{"formula": "ScAl15Si8Se8", "sg": "C2", "xc": "r²SCANh", "magnetization M [Bohr magnetons per atom]": 0.00}
{"formula": "Ba2CrO4", "sg": "P2_1/c", "xc": "HSE06", "remark": "the magnetic order is undecided", "magnetization M [Bohr magnetons per atom]": 0.14}
{"formula": "Zr2GeTe", "sg": "R3m", "xc": "r²SCAN+rVV10", "magnetization M [Bohr magnetons per atom]": 0.00}
{"formula": "pyrochlore scandium pyrogermanate", "xc": "HSEsol", "magnetization M [Bohr magnetons per atom]": 0.00}
{"formula": "HgSb4Te7", "sg": "P-3m1", "xc": "HSE06+D3", "magnetization M [Bohr magnetons per atom]": 0.00}
{"formula": "Gd2S3-type yttrium oxide", "sg": "Pnma", "xc": "r2SCAN", "magnetization M [Bohr magnetons per atom]": 0.00}
{"formula": "SrPdIn2", "sg": "Cmcm", "xc": "r²SCAN+rVV10", "magnetization M [Bohr magnetons per atom]": 0.00}
{"formula": "La3Te2S", "sg": "P-3m1", "xc": "LDA", "magnetization M [Bohr magnetons per atom]": 0.00}